First-principles data

amorphous SiO2 film surface with an areal OH density of 4.1/nm², reaction [C4H7O2]* + Hf(NMe2)4 → NMe2* + [C4H7O2]Hf(NMe2)3 (Hf(NMe2)4 = tetrakis(dimethylamido)hafnium) at a full inhibitor layer of butanoic acid (bound by nPrCOOH + OH* → C4H7O2* + H2O; 3.4 per nm²), cell footprint 1.45 nm², gas pressure set to 10 Pa
functional: transition-state theory on rev-vdW-DF2//r2SCAN+rVV10
remark: not checked against measurements; an unconfirmed saddle; one patch of a glass that a learned potential made; the slab has a lower form; with estimated vibrations
log k (base 10, k in s⁻¹) for the surface reaction from the adsorbed state at 250 °C: -5.4

clean (0001) surface of ruthenium, reaction [S]* + Ru(EtCp)2 → EtCp* + [S]Ru(EtCp) (Ru(EtCp)2 = bis(ethylcyclopentadienyl)ruthenium) at a full inhibitor layer of benzenethiol (bound by PhSH → C6H5* + S* + ½ H2; 1.9 per nm²), cell footprint 1.57 nm², gas pressure set to 10 Pa
functional: transition-state theory on rev-vdW-DF2//r2SCAN+rVV10
remark: not checked against measurements; from a constrained structure, not a true saddle; with estimated vibrations
log k (base 10, k in s⁻¹) for the surface reaction from the adsorbed state at 250 °C: -10.6

non-crystalline Si3N4 with 4.3 surface NH2 and 4.3 surface NH per square nanometer, reaction N-H* + Ru(tmm)(CO)3 → N-Ru(CO)3(tmm·H)* (Ru(tmm)(CO)3 = tricarbonyl(trimethylenemethane)ruthenium) at a full inhibitor layer of trichloro(propyl)silane (bound by Si(nPr)Cl3 + H* → SiC3H7Cl2* + HCl; 2.6 per nm²), less one molecule per cell,, cell footprint 1.16 nm², gas pressure set to 10 Pa
functional: transition-state theory on rev-vdW-DF2//r2SCAN+rVV10
remark: not checked against measurements; from a constrained structure, not a true saddle; its edge-sharing tetrahedra may be unusually reactive; one patch of a glass that a learned potential made; the slab has a lower form; the true top may be higher; with estimated vibrations
log k (base 10, k in s⁻¹) for the surface reaction from the adsorbed state at 250 °C: -2.8

aminated monoclinic HfO2(001) surface with 3.8 NH2 and 3.8 OH groups per nm² (all in bridging sites), reaction BuSH → SBu* + H* (by S-H scission; BuSH = butanethiol), cell footprint 1.06 nm², gas pressure set to 10 Pa
functional: transition-state theory on HSE06-D3(BJ)//r2SCAN+rVV10
remark: r2SCAN+rVV10 missed its lab check on sticking probabilities; the slab has a lower form; with estimated vibrations
log k (base 10, k in s⁻¹) for the surface reaction from the adsorbed state at 250 °C: 10.6

amorphous Al2O3 with 7.2 OH per nm², reaction CoCp(CO)2 → Co(C5H5)(CO)* + CO (CoCp(CO)2 = dicarbonyl(cyclopentadienyl)cobalt), 1.11 nm² cell, gas at 10 Pa
functional: transition-state theory on optB88-vdW//r2SCAN+rVV10
remark: r2SCAN+rVV10 missed its lab check on sticking probabilities; includes a surface proton's move; one patch of a glass that a learned potential made; the slab has a lower form; with estimated vibrations
log k (base 10, k in s⁻¹) for the surface reaction from the adsorbed state at 250 °C: -0.8

clean (110) surface of tungsten, reaction [S]* + SiH(NMe2)3 → NMe2* + [S]SiH(NMe2)2* (SiH(NMe2)3 = tris(dimethylamino)silane) at a full inhibitor layer of butanethiol (bound by BuSH → C4H9* + S* + ½ H2; 2.7 per nm²), cell footprint 1.48 nm², gas pressure set to 10 Pa
functional: transition-state theory on optB88-vdW//r2SCAN+rVV10
remark: not checked against measurements; an unconfirmed saddle; with estimated vibrations
log k (base 10, k in s⁻¹) for the surface reaction from the adsorbed state at 250 °C: -17.6